Simulation summary

## S1 Se1 Ta1 in R3m, R3m configuration, 25% heteroatomic pairs
r2SCAN+D3(BJ) results
near-Fermi-level density of states (DOS, window half-width ≈ 0.4 eV): 0.618 states/eV per atom
relative energy taking the R3m atomic ordering with 15% unlike-species pairs as zero: -7.908 meV atom⁻¹